Simulation summary

formula  space group  case  method  result
Ga₂InPAs₂  P3m1  uniaxially strained by -3.6% along [11̄00]  PBE  average volume per atom 24.2 Å³ per atom
CdSiCS  P3m1  -1% uniaxial strain along [0001]  SevenNet-0 (machine-learned potential)  lowest zone-center optical phonon frequency (negative if imaginary) 96.01 cm⁻¹
ordered PbS₀.₅Se₀.₅  P4/nmm  -  PBEsol  average volume per atom 27.1 Å³ per atom
NiAuPd₂Ge₂  P6̄m2  -  PBEsol  formation energy per atom -0.18 eV per atom